Q: What does r²SCAN+rVV10 give for the reaction ZrH2* + F* + H2(g) → ZrH3* + HF(g) at a top Zr atom (originally bonded to 6 F; already out on the surface, 6.4 Å from its lattice site) on fluorinated monoclinic ZrO2(-111) surface at a F coverage of 18.0 nm⁻² (reconstructed surface, 1.33 nm² cell) (remark: not checked against measurements; includes a rearrangement of the surface; the surface has many rebuilt forms, and lower ones may exist; the surface is metastable, as it has a lower form)?
A: The reaction energy for uptake of the ligand is 1.79 eV.

Task: estimate the HSE06-D3(BJ)//r²SCAN+rVV10 result for the reaction Al(CO)* + CO(g) → Al(CO)2* at a top Al atom (originally bonded to 6 F) on α-AlF3(01-12) at the hexacoordinated surface site (1.92 nm² slab cell) (remark: not checked against measurements; a state may be metastable).
Answer: reaction energy for uptake of the ligand 1.95 eV